Computed values

r²SCAN run on Ru2SrAs2 [I4/mmm, No. 139], r2SCAN-relaxed structure finished: mean Fermi velocity vF = 5.57 ×10⁵ m/s
r²SCAN run on amorphous In-Ga-Zn oxide (In:Ga:Zn = 5:1:6), O atom (bonded to 3 In and 1 Zn; to 3 In without the defect; 2.60 Å from the defect) at interstitial H (charge -1; as H on metal; nearest metals In at 1.9 Å, In at 2.0 Å, In at 2.2 Å, Zn at 2.9 Å and In at 3.5 Å) (remark: such values missed their lab check; a learned potential made the glass; usually not the lowest form at this charge; includes a lasting rearrangement of the glass) finished: ¹⁷O quadrupolar coupling constant C_Q = 1.70 MHz, electric field gradient asymmetry parameter = 0.44
LAK on r²SCAN geometries run on InAs (F-43m) with S on 3.12% of the As sites (5.6×10²⁰ cm⁻³), periodic array of neutral dopants, at the undoped r2SCAN+rVV10 lattice, no spin-orbit coupling (remark: the same calculation in HSE06 missed its lab check) finished: increase in the optical gap ΔEg,opt (undoped host, rigid bands, equal electron density) = 1.291 eV, rigid-band electron optical effective mass of the undoped host at equal carrier density = 0.251 mₑ, rigid-band unscreened plasma energy of the pristine host at equal electron density = 1.75 eV
transition-state theory with Eckart tunneling on PW6B95-D3(BJ)//ωB97X-D3(BJ) run on gas-phase reaction of Ni(PF3)3 with HCl giving the oxidative-addition product NiHCl(PF3)3 (remark: the same calculation in ωB97M-V missed its lab check on rates; may be far slower at low pressure) finished: log10 of the bimolecular rate constant in cm³/(molecule·s) at 100 °C (high-pressure limit) = -16.0, log10 of the bimolecular rate constant in cm³/(molecule·s) at 200 °C (high-pressure limit) = -15.4, log10 of the bimolecular rate constant in cm³/(molecule·s) at 300 °C (high-pressure limit) = -15.1, log10 of the bimolecular rate constant in cm³/(molecule·s) at 400 °C (high-pressure limit) = -14.8
LDA on r²SCAN+rVV10 geometries run on a free-standing (001) film of 6 cation layers cut from polar orthorhombic (Pca21) Hf0.5Zr0.5O2, polar axis c, Hf and Zr in alternate planes, with 2 HF taken up on each face per 26 Å² cell, faces named by its polarization as cut (remark: not checked against measurements) finished: energy of the parent bulk crystal relative to the bulk monoclinic (P21/c) phase = 43.9 meV per cation
LAK + Boltzmann transport with a constant relaxation time run on Hg2Sr [P6/mmm, No. 191], r2SCAN-relaxed structure (remark: the same calculation in r2SCAN missed its lab check on Hall coefficients for a constant mean free path; the lattice has imaginary phonons at 295 K in one or more functionals; a component's sign depends on the scattering that is assumed) finished: 295 K ordinary Hall coeff. (low field, B along a, − for electrons, + for holes) = 1.35 ×10⁻¹⁰ m³/C, low-field ordinary Hall coefficient RH at 295 K for B ∥ c = 13.1 ×10⁻¹⁰ m³/C, orientationally averaged weak-field ordinary Hall coefficient at 295 K = 5.27 ×10⁻¹⁰ m³/C
rev-vdW-DF2 run on Al/Co-terminated CoAl(110) with an adlayer of O atoms, surface cell area 0.91 nm² (remark: not checked against measurements; the surface itself rearranges; at best metastable in rev-vdW-DF2; the program warned about an electronic state; may be far too high, as forms that rebuild the surface were set aside) finished: average formation energy per adsorbate at a coverage of 15.4 nm⁻², relative to gas-phase O2 = -3.19 eV
PBEsol on HSE06 geometries run on bixbyite In2O3, Ge–N defect pair (Ge_In–N_O), charge +1, spin 1/2, on the In site with 6 O at a mean 2.18 Å, about C1 symmetry, nucleus: In with 5 O at 2.14 to 2.22 Å and 1 N at 2.21 Å, 2.21 Å from the atom with the most spin (remark: this charge is never the stable one) finished: quadrupolar coupling constant CQ of ¹¹⁵In = 130 MHz, spin-up minus spin-down electron count in the atom's Voronoi cell = -0.005 electrons
harmonic transition-state theory on RPBE//rev-vdW-DF2 run on decomposition of surface-bound SiHF2 to surface-bound SiHF and fluorine adatom on Ru(0001) (remark: further bonds break past the saddle) finished: log10 of the forward rate constant in s⁻¹ at 200 °C = -0.5, log10 of the forward rate constant in s⁻¹ at 300 °C = 1.8, log10 of the forward rate constant in s⁻¹ at 400 °C = 3.5
LAK on r²SCAN geometries run on amorphous phase of In-Ga-Zn-O with 1:1:4 cation stoichiometry, O atom (bonded to 4 Zn; 3.66 Å from the defect) at an O vacancy (charge +2; the missing O was bonded to 1 Ga and 3 Zn; nearest metals Zn at 2.2 Å, Zn at 2.4 Å, Ga at 2.4 Å, Zn at 2.6 Å and Ga at 3.1 Å) (remark: such values missed their lab check; a learned potential made the glass) finished: ¹⁷O quadrupolar coupling constant C_Q = 2.91 MHz
r²SCAN+rVV10 run on AsH3 adsorbed on hydroxylated monoclinic ZrO2(-111), with 4.5 bridging OH per nm², coverage 0.75 per nm², intact (remark: not checked against measurements) finished: adsorption energy (negative if bound) = -0.53 eV
optB88-vdW//rev-vdW-DF2 run on decomposition of surface-bound CH3C(CH2)O to surface-bound CH3CCH2 and oxygen adatom on Mo(110) (remark: not checked against measurements) finished: ΔrE for separately adsorbed species = -1.49 eV
r²SCAN-D4/SMD//B3LYP-D4 run on wet-etch step in which aqueous H3O⁺ hydrolyzes the Si-C bond of a Si(OH)3-CH2SiH3 cluster representing SiC or SiCO, 1 further explicit water, etchant at 1 mol/L, an alternative to the lowest path found, direct path with no adduct (remark: this method missed its lab check; with so few waters the separated reactants lie too high, so the etchant seems too reactive) finished: ΔG‡ at 25 °C (maximum rise in G from the reactants or any prior minimum) = 139.7 kJ/mol
GGA-PBEsol run on Zr-substituted wurtzite GaN (cation-site fraction 12.5%) with compensating cation vacancies (cation-site fraction 4.17%), unstressed, one Ga40Zr6N48 SQS, uniform polarity inversion across the flat-layer hexagonal state (remark: the same calculation in r2SCAN+rVV10 missed its lab check; real films switch at far lower fields) finished: intrinsic coercive field from max. dE/dP along the path, forward switching = 26.2 MV/cm, intrinsic coercive field for backward switching, from the steepest slope of the energy path = 26.1 MV/cm
rev-vdW-DF2 run on decomposition of surface-bound SiCl3CH3 to surface-bound CH3 and SiCl3 on silicon-terminated TaSi2(10-12) (remark: not checked against measurements) finished: ΔrE for separately adsorbed species = -0.46 eV
binary-encounter-Bethe (BEB) theory on Hartree-Fock orbitals with an ωB97M-V threshold run on gaseous NbF4Cl, name: chlorotetrafluoroniobium (remark: not checked against measurements; Hartree-Fock's electronic state may differ from DFT's) finished: 200 eV total electron ionisation (EI) cross-section = 8.45 Å², 500 eV total electron ionisation (EI) cross-section = 5.52 Å², 1000 eV total electron ionisation (EI) cross-section = 3.50 Å²
rev-vdW-DF2//r²SCAN+rVV10 run on β-Si3N4(0001) with mixed NH2 (6.0 per nm²) and NH (6.0 per nm²) termination, reaction N-MoCl4* + N2H4 → N-MoCl3(NHNH2)* + HCl (co-reactant's ligand exchange; following N-H* + MoCl5 → N-MoCl4* + HCl; the grafted Mo is bonded to one N of the surface; one surface proton has also moved), 1.50 nm² surface cell (remark: not checked against measurements) finished: adsorption energy before reaction, E(adsorbed) − E(separated) = -0.93 eV, energy of the separated products relative to the separated reactants = 0.52 eV, ΔE_rxn from the separated reactants to the separated products, at the most favourable site found = 0.36 eV, reaction energy ΔE, separated reactants → adsorbed products (before desorption) = 0.17 eV, desorption energy of the gaseous product = 0.35 eV
LC-ωPBE-D3(BJ)/SMD//B3LYP-D4 run on aqueous cleavage of the Si-As bond of SiH2(OH)-AsH2 (a cluster model of arsenic-doped silicon) by water, +3 explicit H2O, pure H2O, direct, no adduct (remark: this method missed its lab check; the change with temperature is unreliable) finished: log10 of the reaction rate per bond in 1/s from the Eyring equation for pure water at 80 °C = -0.5, log10 of the reaction rate per bond in 1/s from the Eyring equation for pure water at 160 °C = 0.7
r²SCAN-D4/SMD//B3LYP-D4 with 12 explicit outer waters run on the aqueous equilibrium [VO2(H2O)4]⁺ + C6H8O7 ⇌ [VO(C6H7O7)(OH)(H2O)]⁺ + 3 H2O, ligand, in any protonation state: citrate (remark: not checked against measurements, and ωB97M-V/SMD's mean absolute error on binding constants is 1.8 log units) finished: decimal logarithm of the equilibrium constant K at 25 °C = 3.3
ωB97M-V//r²SCAN+rVV10 run on amorphous SiO2 with 4.1 OH per nm², reaction [C2H3O2]* + Ru(tmm)(CO)3 → [C2H3O2]Ru(tmm)(CO)2* + CO (Ru(tmm)(CO)3 = tricarbonyl(trimethylenemethane)ruthenium) at a full inhibitor layer of acetic acid (bound by AcOH + OH* → C2H3O2* + H2O; 3.4 per nm²), less one molecule per cell,, 1.45 nm² cell (remark: not checked against measurements; an unconfirmed saddle; one patch of a glass that a learned potential made; the slab has a lower form) finished: transition-state energy referenced to the reactants at infinite separation = 1.12 eV, ΔE‡ (from the adsorbed state) = 1.82 eV
HSE run on NbIr3 [Pm-3m], r2SCAN structure finished: ρ₀λ figure of merit in the constant-mean-free-path approximation = 14.2 ×10⁻¹⁶ Ω m²
detailed balance with unit sticking on optB88-vdW//rev-vdW-DF2 run on Al(CH3CH(CH2)CH3)F2(ads) on RhAl(110) terminated by a mixed Al/Rh layer (remark: the same calculation in rev-vdW-DF2 missed its lab check on binding energies) finished: log₁₀ of the desorption rate coefficient in s⁻¹ at 200 °C = -3.8, log₁₀ of the desorption rate coefficient in s⁻¹ at 300 °C = 0.0, log₁₀ of the desorption rate coefficient in s⁻¹ at 400 °C = 2.7
transition-state theory on HSE06-D3(BJ)//r²SCAN+rVV10 run on amorphous Al2O3 film surface with an areal OH density of 7.2/nm², reaction O-H* + Mo(NtBu)2(NMe2)2 → O-Mo(NtBu)2(NMe2)* + HNMe2 (Mo(NtBu)2(NMe2)2 = bis(tert-butylimido)bis(dimethylamido)molybdenum) at a full inhibitor layer of bis(dimethylamino)dimethylsilane (bound by SiMe2(NMe2)2 + H* → SiC4H12N* + C2H7N; 1.8 per nm²), 1.11 nm² surface unit cell, gas-phase pressure of 10 Pa (remark: not checked against measurements; an unconfirmed saddle; crowded by its periodic images; one patch of a glass that a learned potential made; the separated products may be too high; the slab has a lower form; with estimated vibrations) finished: log10 of the net rate per site in s⁻¹ at 150 °C, ignoring competing reactions = -12.8, log10 of the net rate per site in s⁻¹ at 250 °C, ignoring competing reactions = -11.6, log10 of the net rate per site in s⁻¹ at 350 °C, ignoring competing reactions = -10.7
harmonic transition-state theory on rev-vdW-DF2 run on NH* dissociation into H* and N* on Rh(111) with 7.9 preadsorbed NH per nm², surface cell area 1.01 nm² (remark: this method missed its lab check on clean surfaces' barriers; the layer rearranges into a higher form than its reference, and a lower one may exist) finished: log10 of the forward rate constant in s⁻¹ at 200 °C = 2.8, log10 of the forward rate constant in s⁻¹ at 300 °C = 4.7, log10 of the forward rate constant in s⁻¹ at 400 °C = 6.0, 300 °C reverse rate constant per site at unit coverages, log10(k/s⁻¹) = 6.0
LDA run on Y-substituted Pbca ZrO2 (antipolar orthorhombic), Y/(all cations) = 6.25%, compensating O vacancy site fraction = 1.56%, in-plane lattice fixed to the polar phase's (111) plane at -2% biaxial strain, most stable orientation of this phase, one Zr30Y2O63 special quasirandom structure (remark: not checked against measurements) finished: shortest axis of the pseudocubic unit cell = 4.970 angstrom, pseudocubic lattice parameter bpc, with apc ≤ bpc ≤ cpc = 5.026 angstrom, largest pseudocubic lattice parameter = 5.179 angstrom
transition-state theory on ωB97M-V//r²SCAN+rVV10 run on amorphous HfO2 with 6.7 OH per nm², reaction O-H* + HfCpCl3 → O-HfCl3* + CpH (HfCpCl3 = trichloro(cyclopentadienyl)hafnium), 1.19 nm² cell, gas at 10 Pa (remark: r2SCAN+rVV10 missed its lab check on sticking probabilities; one patch of a glass that a learned potential made) finished: Arrhenius activation energy for reaction from the adsorbed state (250 °C) = 1.28 eV, base-10 logarithm of the unimolecular rate constant from the adsorbed state in s⁻¹ at 250 °C = 1.1, log10(k_rev/s⁻¹) at 250 °C = 7.0, log10 of the reaction probability at 250 °C = 0.0
ωB97X-D3(BJ) run on gaseous NbF2Cl3⁻, doublet, anion of: trichlorodifluoroniobium finished: ∠(Cl–Nb–F)_max = 114 °, bond angle ∠(F–Nb–F) = 133 °
GGA-PBEsol run on Pt(111)-supported Pt5 cluster, no reaction with the surface (remark: the same calculation in r2SCAN+rVV10 missed its lab check) finished: energy of the heaped or upright form less the flat-lying form = 0.64 eV
B2GP-PLYP-D3(BJ)//ωB97X-D3(BJ) run on gas-phase dissociative ionization e⁻ + Ru(acac)(cod) → Ru(cod)⁺ + acac + 2 e⁻, acac: acetylacetonato, cod: 1,5-cyclooctadiene (remark: not checked against measurements) finished: thermochemical threshold Eth(0 K) = 10.52 eV
HSE06 (partly with r²SCAN force constants) + T-matrix and Boltzmann transport run on C [Fd-3m, No. 227], Se on a lattice site, +2 charge state, 1 × 10²⁰ defects per cm³, excluding phonon scattering by free carriers (remark: the same calculation in r2SCAN missed its lab check on dopants that give free carriers; from a small supercell, whose images affect the defect strongly) finished: average inverse phonon lifetime due to defects at 4 THz = 1.9 ns⁻¹, average inverse phonon lifetime due to defects at 6 THz = 19 ns⁻¹, average inverse phonon lifetime due to defects at 8 THz = 280 ns⁻¹, average inverse phonon lifetime due to defects at 12 THz = 150 ns⁻¹, average inverse phonon lifetime due to defects at 16 THz = 84 ns⁻¹, average inverse phonon lifetime due to defects at 24 THz = 90 ns⁻¹
RPBE run on α-WSi2 finished: lattice parameter a = 3.2433 angstrom, length of lattice vector c = 7.8982 angstrom; vs measured: a = 3.211 Å (tetragonal)
LAK on r²SCAN geometries run on amorphous phase of In-Ga-Zn-O with 5:1:3 cation stoichiometry, O atom (bonded to 3 In and 1 Zn; 3.94 Å from the defect) at interstitial H (charge +1; as a hydroxyl; nearest metals Zn at 2.3 Å, In at 2.6 Å, In at 2.7 Å, In at 2.7 Å and Zn at 3.0 Å) (remark: such values missed their lab check; a learned potential made the glass) finished: ¹⁷O quadrupolar coupling constant C_Q = -2.12 MHz